Computed values

## α-cristobalite SiO2(101) surface with 4.9 single silanol groups per nm², band of the bend of OH bonded to Ru and Si (one mode per cell) at the reacting site before the step O-Ru(EtCp)* + N2H4 → O-Ru(NHNH2)* + EtCpH (earlier: Ru(EtCp)(dmpd) binds at O-H and loses dmpd as Hdmpd; dmpd = 2,4-dimethylpentadienyl), 1.6 nm² cell
r2SCAN+rVV10 results
remark: such values missed their lab check in r2SCAN+rVV10
harm. freq.: 969 cm^-1

## amorphous InGaZnO4 with 6.9 OH per nm², band of the bend of OH bonded to Ga and W (the 3rd highest in wavenumber of 3 such; one mode per cell) at the reacting site after the step O-WF5* + H2O → O-WF4(OH)* + HF (earlier: WF6 binds at O-H and loses F as HF), 1.2 nm² cell
r2SCAN+rVV10 results
remark: not checked against measurements; one small patch, and a learned potential made the glass; the product may have lower forms
out-of-plane IR intensity per cell: 12 km/mol

## amorphous phase of In-Ga-Zn-O with 2:1:3 cation stoichiometry, O atom (bonded to 2 In and 1 Zn; 2.39 Å from the defect) at interstitial H (charge -1; as H on metal; nearest metals Zn at 1.6 Å, In at 1.9 Å, In at 3.1 Å, In at 3.3 Å and Zn at 3.5 Å)
r²SCAN results
remark: not checked against measurements; a learned potential made the glass; usually not the lowest form at this charge; without the cell's charged background, about 0.2 eV higher per unit of positive charge; with the core hole its sign may differ
initial-state O 1s core-level binding energy shift relative to the O average in the defect-free film: -0.44 eV
ΔEB(O 1s, initial state) with respect to the same site in the defect-free cell: -0.21 eV

## the gas-phase protolysis Pt(CH3)(cod)(OH) + H2O → Pt(cod)(OH)2 + CH4, cod: 1,5-cyclooctadiene
PBE0-D3(BJ)//ωB97X-D3(BJ) results
remark: the same calculation in ωB97M-V missed its lab check on transition metals' reaction enthalpies
298 K reaction enthalpy: -8.4 kJ mol⁻¹

## bixbyite In2O3 (Ia-3), Be on In's site, charge 0, spin 1/2, on the In site with 6 O at a mean 2.19 Å, about C1 symmetry
DD-PBE0 on HSE06 geometries results
remark: a lower, rearranged state exists
total spin population on the Be atoms: 0.00 electrons
total spin population on the In atoms: -0.02 electrons
total spin population on the O atoms: 1.03 electrons

## aqueous cleavage of the Ge-Ge bond of Ge(OH)2-Ge on an edge of a ten-atom cage cut from germanium and capped with H, as on a (100) face (a cluster model of germanium) by water, 3 further explicit waters, in pure water, direct path with no adduct
ωB97M-V/SMD//B3LYP-D4 results
remark: this method missed its lab check; rough, as its top isn't a saddle; ωB97M-V's barriers for Ge and SiGe are far above those from measured etch rates
free energy of activation ΔG_act (25 °C, max. rise from reactants or any prior minimum): 129.7 kJ mol⁻¹
common logarithm of the transition-state theory (TST) rate per bond per second in pure water at 25 °C: -9.9

## hexagonal GaN, Be–F complex (Be_Ga–F_N), charge -1, C1 but nearly Cs symmetry, local vibrational mode: the 3rd highest of 4, in a phonon gap
r²SCAN results
remark: its lab check passed, but had no case like this
harmonic ¹⁴N → ¹⁵N isotope shift for an N atom 1.83 Å from the defect Be atom: -4.3 cm^-1

## zircon-type ZrSiO4, vacancy–H complex (v_O–H_i), charge -2, spin 1/2, about C1 symmetry, nucleus: Si with 4 O at 1.59 to 1.64 Å, 3.23 Å from the atom with the most spin
PBEsol on HSE06 geometries results
N↑ − N↓ in the atom's Voronoi cell: 0.004 electrons

## amorphous phase of In-Ga-Zn-O with 4:1:1 cation stoichiometry, O atom (bonded to 4 In; 2.99 Å from the defect) at interstitial H (charge +1; as a hydroxyl; nearest metals Ga at 2.6 Å, In at 2.6 Å, In at 2.8 Å, In at 3.0 Å and In at 3.3 Å)
HSE06 on r2SCAN geometries results
remark: such values missed their lab check; a learned potential made the glass; the structure isn't a minimum in HSE06; includes a lasting rearrangement of the glass
¹⁷O quadrupolar coupling constant C_Q: 2.92 MHz

## monoclinic HfO2 (P2_1/c), Pd at the Hf position (Pd_Hf), charge -1, spin 1/2, about C1 symmetry, nucleus: O with 1 Pd at 1.97 Å and 2 Hf at 2.02 to 2.11 Å, 1.97 Å from the atom with the most spin
PBEsol on HSE06 geometries results
¹⁷O A_iso: -13.9 MHz
electron–nuclear dipolar coupling constant T for ¹⁷O (A∥ = A_iso + 2T): -4.58 MHz
¹⁷O CQ: -5.84 MHz
N↑ − N↓ in the atom's Voronoi cell: 0.026 electrons

## unbroken Si-O bond near the Si4O5N2-on-Si(001) interface, 1.3 Å into the Si from interface 2, total charge 0, reaction: Si-O + H2 → Si-H + H-O
HSE results
remark: one path at one site in one model; not checked against measurements
barrier for the forward reaction: 1.19 eV
reverse barrier: 1.14 eV
EFS − EIS: 0.05 eV

## amorphous gallium-zinc oxide (2:1 Ga:Zn), Ga atom (bonded to 4 O at 1.81 to 1.87 Å) (the highest in coupling of 3 such), defect-free, quenched sample 3
HSE06 on r2SCAN geometries results
remark: such values missed their lab check; a learned potential made the glass
⁷¹Ga C_Q: 21.7 MHz

## NH3* → NH2* + H* on Ir(211) precovered with 14.6 F/nm², 1.09 nm² cell
harmonic transition-state theory on optB88-vdW//rev-vdW-DF2 results
remark: the same calculation in rev-vdW-DF2 missed its lab check on clean surfaces' barriers; the layer rearranges into a lower form than its reference; the layer rearranges into a higher form than its reference, and a lower one may exist; the layer has a lower arrangement that the search missed; the barrier may be too high, as the path starts above the reactants' lowest state; the surface itself rearranges
300 °C reverse rate constant per site at unit coverages, log10(k/s⁻¹): 2.3

## gaseous TeCl(NCO), name: chloro(isocyanato)tellurium
binary-encounter-Bethe (BEB) theory on G0W0 levels//ωB97X-D3(BJ) results
remark: not checked against measurements
electron impact energy at maximum σ_ion: 72 eV

## slab model of the orthorhombic Pca21 ZrO2 (011) surface (free-standing, 8 cation layers), polar axis c, at -3% biaxial strain, with 1 × (OH⁻ added on the positive face and H⁺ added on the negative face) per 36 Å² cell
one-shot HSE06 on r2SCAN+rVV10 orbitals and geometries results
remark: not checked against measurements; the bare film is only metastable; it may have no barrier to the lower form; sensitive to the arrangement of H; only metastable
change in ionization potential relative to the bare film (from the bulk VBM, averaged over both surfaces): -0.37 eV

## ordered In0.25Al0.75P (P-43m), Ge at the P position (Ge_P), an ordered alloy
DD-RSH-CAM results
remark: this method missed its lab check
upper limit of the stable charge-state range: 1 e
lowest stable charge state: -1 e

## amorphous phase of In-Ga-Zn-O with 2:1:2 cation stoichiometry, O atom (neighbours Ga at 1.89 Å (which has 4 O), In at 2.09 Å (6 O), In at 2.25 Å (6 O); 2.84 Å from the defect) at an O vacancy holding one H (charge -1; as H on metal; the missing O was bonded to 3 In and 1 Zn; nearest metals In at 1.8 Å, In at 2.2 Å, Zn at 2.2 Å, In at 2.3 Å and Zn at 3.7 Å)
r²SCAN results
remark: not checked against measurements; a learned potential made the glass; it may ionize in a larger cell; metals trap two of the electrons, and in HSE06 such forms are almost never as stable as charge +1; without the cell's charged background, about 0.2 eV higher per unit of positive charge; with the core hole its sign may differ
initial-state O 1s core-level binding energy shift relative to the O average in the defect-free film: -0.39 eV
ΔEB(O 1s, initial state) with respect to the same site in the defect-free cell: -0.67 eV

## reaction SiH3N(CH3)2* → N(CH3)2* + SiH3* on Si-terminated MnP-type RhSi(011) (axes b < a < c) precovered with 3.8 CH2CHCH2 per nm², 1.58 nm² cell
r2SCAN+rVV10//rev-vdW-DF2 results
remark: the same calculation in rev-vdW-DF2 missed its lab check on clean surfaces' barriers; the layer has a lower arrangement that the search missed; the layer rearranges into a higher form than its reference, and a lower one may exist; any barrier to entering the layer is left out; only an estimate, as no saddle converged
ETS − E(gas-phase reactant): -0.72 eV

## RuSi (Pm-3m), Mn dissolved, rich limits set by the pure elements or spontaneous vacancies, ignoring other compounds
optB86b-vdW on r2SCAN geometries results
remark: the same calculation in r2SCAN missed its lab check; may not be converged with the cell's size; this route is in doubt
equilibrium Ea for Si-vacancy-assisted diffusion from the ground-state site, Ru-rich: 3.24 eV
Si-rich equilibrium activation enthalpy of diffusion via V_Si, with its most stable site as the zero of energy: 5.04 eV

## formation of SiH3SiH2SiH2* and HF* from Si3H8* and F* on Si-terminated MoSi2(10-11) (hexagonal phase)
RPBE//rev-vdW-DF2 results
remark: the surface itself rearranges
Ea relative to separately adsorbed reactants: 1.83 eV

## 4H-SiC, pair made of vanadium at the Si position and interstitial C, 4H polytype, charge +2, spin 1/2, on the quasi-cubic site of Si, about Cs symmetry, nucleus: V with 5 C at 1.78 to 2.13 Å and 3 Si at 2.47 to 2.56 Å, part of the defect and with the most spin
HSE results
N↑ − N↓ in the atom's Voronoi cell: 0.428 electrons
integrated s spin density inside the atomic PAW sphere: 0.001 electrons
PAW-sphere p spin population of the atom: 0.004 electrons
d-orbital spin population in the atom's PAW sphere: 0.432 electrons

## GeO2 film on the Ge(001) substrate, Ge atom (bonded to 2 O at 1.75 to 2.04 Å and 2 Ge at 2.43 to 2.45 Å; 2.5 Å from the defect's centre; 1.0 Å into the Ge from the interface) at interstitial H (charge +1; 0.1 Å into the amorphous GeO2 from the interface) in a stack
HSE results
remark: one small model of the interface
ground-state Ge partial charge from intrinsic atomic orbitals: 0.84 e

## single zirconium adatom at the B-type step edge, with its triangular microfacet, on titanium (0001)
transition-state theory on PBEsol results
remark: the same calculation in r2SCAN+rVV10 missed its lab check on barriers; only a scale, as the barrier is under 3 kT
Γ_hop per path on the terrace at 25 °C: 5.3e+10 s⁻¹
Γ_hop per path on the terrace at 100 °C: 9.7e+10 s⁻¹
Γ_hop per path on the terrace at 250 °C: 1.9e+11 s⁻¹
Γ_hop per path on the terrace at 400 °C: 2.8e+11 s⁻¹

## amorphous phase of In-Ga-Zn-O with 3:1:2 cation stoichiometry, Ga atom (bonded to 4 O; 3.80 Å from the defect) at an O vacancy with one H 4.4 Å away (charge -1; as H on metal; the missing O was bonded to 3 In; the metals nearest to the vacant site are In at 1.5 Å, In at 2.2 Å, Ga at 2.5 Å, In at 2.7 Å and In at 3.5 Å)
r²SCAN results
remark: not checked against measurements; a learned potential made the glass; it may ionize in a larger cell; metals trap two of the electrons, and in HSE06 such forms are almost never as stable as charge +1; includes a lasting rearrangement of the glass; without the cell's charged background, about 0.2 eV higher per unit of positive charge; with the core hole its sign may differ
initial-state Ga 1s core-level binding energy shift relative to the Ga average in the defect-free film: -0.31 eV
ΔEB(Ga 1s, initial state) with respect to the same site in the defect-free cell: -0.06 eV